First-principles data

Q: What does r²SCAN+rVV10 give for ScGe3As5 [R3m]?
A: The formation enthalpy is -0.31 eV atom⁻¹.

Task: estimate the DFT (r2SCAN) result for Li2Hf2RhPtAlSn [R3m, rhombohedral].
Answer: formation enthalpy -0.85 eV atom⁻¹

Task: estimate the r²SCAN+rVV10 result for Pd2SnBi2 [Pnnm, orthorhombic].
Answer: formation enthalpy -0.32 eV atom⁻¹

Task: estimate the DFT (r2SCAN) result for Fe6GaB2 [Immm, orthorhombic].
Answer: formation enthalpy -0.13 eV atom⁻¹

Q: What does DFT (r2SCAN) give for Y2HfSi [Pnma]?
A: The formation enthalpy is -0.34 eV atom⁻¹.

Task: estimate the r²SCAN+rVV10 result for CaBi2SiO6 [P212121].
Answer: formation enthalpy -2.34 eV atom⁻¹

Task: estimate the r²SCAN+rVV10 result for MnSc2HfSe6 [Fdd2, orthorhombic].
Answer: formation enthalpy -1.61 eV atom⁻¹

Task: estimate the DFT (r2SCAN) result for LiHgPb2 [Pmma, orthorhombic].
Answer: formation enthalpy -0.17 eV atom⁻¹

As measured, LiNO3 (R-3c) has a formation enthalpy of -483.1 kJ/mol (298 K).
Task: estimate the DFT (r2SCAN) result for LiNO3 [P6122, hexagonal].
Answer: formation enthalpy -0.97 eV atom⁻¹

Task: estimate the r²SCAN+rVV10 result for BiS2 [Cmc21, orthorhombic].
Answer: formation enthalpy -0.36 eV atom⁻¹

Q: What does DFT (r2SCAN) give for Mn2Fe2O7 [Fd-3m, cubic]?
A: The formation enthalpy is -1.74 eV atom⁻¹.

Q: What does DFT (r2SCAN) give for TlRuO3 [R-3, rhombohedral]?
A: The formation enthalpy is -1.05 eV atom⁻¹.

Task: estimate the DFT (r2SCAN) result for FeInAsO [P4/nmm].
Answer: formation enthalpy -0.61 eV atom⁻¹

Q: What does DFT (r2SCAN) give for YCo3Ti2N4 [R-3m, rhombohedral]?
A: The formation enthalpy is -0.82 eV atom⁻¹.

Q: What does r²SCAN+U give for Cu8Fe4Sc4Sn2O21 [P1, triclinic]?
A: The formation enthalpy is -1.91 eV atom⁻¹.

Task: estimate the r²SCAN+rVV10 result for SiAs2Se5 [C2, monoclinic].
Answer: formation enthalpy -0.21 eV atom⁻¹

Task: estimate the DFT (r2SCAN) result for NaSr4Ru3O12 [P21/c].
Answer: formation enthalpy -2.07 eV atom⁻¹

Q: What does r²SCAN+U give for MnFeVO5 [Cmc21, orthorhombic]?
A: The formation enthalpy is -2.08 eV atom⁻¹.

Q: What does r²SCAN+rVV10 give for Bi2Ni2S5 [C2/m, monoclinic]?
A: The formation enthalpy is -0.38 eV atom⁻¹.

Task: estimate the DFT (r2SCAN) result for TaVGe2 [C2/m, monoclinic].
Answer: formation enthalpy -0.12 eV atom⁻¹

Q: What does r²SCAN+rVV10 give for MgAl2Se4 [Pnma, orthorhombic]?
A: The formation enthalpy is -1.15 eV atom⁻¹.

Q: What does DFT (r2SCAN) give for V5Mn4C2 [I4/mmm, tetragonal]?
A: The formation enthalpy is -0.34 eV atom⁻¹.

Task: estimate the DFT (r2SCAN) result for ScWC [Pmmn, orthorhombic] (non-spin-polarized).
Answer: formation enthalpy -0.30 eV atom⁻¹

Q: What does DFT (r2SCAN) give for NbOF [P4/mmm, tetragonal]?
A: The formation enthalpy is -2.76 eV atom⁻¹.

Q: What does DFT (r2SCAN) give for ScZrN [Cm, monoclinic]?
A: The formation enthalpy is -1.44 eV atom⁻¹.

Q: What does r²SCAN+U give for Ni2SiO5 [P-1, triclinic]?
A: The formation enthalpy is -1.69 eV atom⁻¹.

Task: estimate the DFT (r2SCAN) result for Co6BeSi12 [C2/m].
Answer: formation enthalpy -0.34 eV atom⁻¹

Q: What does r²SCAN+rVV10 give for LuMgTiH7 [P-1]?
A: The formation enthalpy is -0.49 eV atom⁻¹.

Task: estimate the DFT (r2SCAN) result for MoSi3 [P-1, triclinic].
Answer: formation enthalpy -0.22 eV atom⁻¹

Q: What does r²SCAN+U give for FePdF6 [C2/c]?
A: The formation enthalpy is -2.04 eV atom⁻¹.

Q: What does hybrid DFT (HSE06) give for Na4CaCd3Zr2O10 [P1, triclinic]?
A: The formation enthalpy is -2.19 eV atom⁻¹.

Task: estimate the r²SCAN+U result for YCrNbO6 [P2/c, monoclinic].
Answer: formation enthalpy -3.02 eV atom⁻¹